DFT results

WC gives GaAl3N2P2 in P3m1 (+3% biaxial strain in the (0001) plane) a calculated energy gap of 0.0 eV.